Simulation summary

Formula; Symmetry; Method; Result
monoclinic AlAsGaInSb2; C2; HSE06@PBE; theoretical bandgap 0.84 eV
rhombohedral HfS6TiZr; R3; r2SCAN+D3(BJ); "length of lattice vector a 6.184 Å; unit-cell parameter c 17.37 Å; density 4.415 g/cm³; avg. NN distance r_NN 2.466 Å; mean interlayer distance 5.791 Å"